Calculated properties

1. La2Ni4GeP3 in P4mm: r2SCAN, quasi-harmonic to first order mean linear thermal expansion at 300 K by r2SCAN 20.2 10⁻⁶/K, mean Grüneisen parameter at 300 K by r2SCAN 2.045, thermal pressure coefficient at 300 K by r2SCAN 4.99 MPa/K
2. GaNbScC in #187: r2SCAN, quasi-harmonic to first order mean linear thermal expansion at 300 K by r2SCAN 7.1 10⁻⁶/K, mean linear thermal expansion from 300 to 1000 K by r2SCAN 7.93 10⁻⁶/K, mean Grüneisen parameter at 300 K by r2SCAN 1.30, thermal pressure coefficient at 300 K by r2SCAN 2.92 MPa/K
3. GaNi2O4 in #227: r2SCAN, quasi-harmonic to first order mean linear thermal expansion at 300 K by r2SCAN 5.4 10⁻⁶/K, mean linear thermal expansion from 300 to 1000 K by r2SCAN 6.8 10⁻⁶/K, mean Grüneisen parameter at 300 K by r2SCAN 1.01, thermal pressure coefficient at 300 K by r2SCAN 3.40 MPa/K
4. MgGd3O in #221: r2SCAN, quasi-harmonic to first order mean linear thermal expansion at 300 K by r2SCAN 12.9 10⁻⁶/K, mean linear thermal expansion from 300 to 1000 K by r2SCAN 13.85 10⁻⁶/K, mean Grüneisen parameter at 300 K by r2SCAN 1.47, thermal pressure coefficient at 300 K by r2SCAN 2.50 MPa/K
5. pyrochlore Hf2La2O7: r2SCAN+rVV10, quasi-harmonic to first order mean linear thermal expansion at 300 K by r2SCAN 8.2 10⁻⁶/K, mean linear thermal expansion from 300 to 1000 K by r2SCAN 9.2 10⁻⁶/K, mean Grüneisen parameter at 300 K by r2SCAN 1.83, thermal pressure coefficient at 300 K by r2SCAN 4.33 MPa/K [experiment: linear thermal expansion coefficient = 8.76 10⁻⁶/K]
6. Nb5Ge3B in P63/mcm: r2SCAN, quasi-harmonic to first order mean linear thermal expansion at 300 K by r2SCAN 7.5 10⁻⁶/K, mean linear thermal expansion from 300 to 1000 K by r2SCAN 8.1 10⁻⁶/K, mean Grüneisen parameter at 300 K by r2SCAN 1.80, thermal pressure coefficient at 300 K by r2SCAN 4.38 MPa/K
7. stannite-type SnHgCu2Te4: r2SCAN, quasi-harmonic to first order mean linear thermal expansion at 300 K by r2SCAN 10.6 10⁻⁶/K, mean linear thermal expansion from 300 to 1000 K by r2SCAN 11.1 10⁻⁶/K, mean Grüneisen parameter at 300 K by r2SCAN 1.15, thermal pressure coefficient at 300 K by r2SCAN 1.53 MPa/K
8. Hf4GeSi3 in P21/m: r2SCAN, quasi-harmonic to first order mean linear thermal expansion at 300 K by r2SCAN 8.0 10⁻⁶/K, mean linear thermal expansion from 300 to 1000 K by r2SCAN 8.61 10⁻⁶/K, mean Grüneisen parameter at 300 K by r2SCAN 1.66, thermal pressure coefficient at 300 K by r2SCAN 3.62 MPa/K